Task: estimate the PBEsol result for Ag2CdSiTe4 in I-42m (on the lattice of Ag2CdGeTe4).
Answer: calculated smallest direct gap 0.171 eV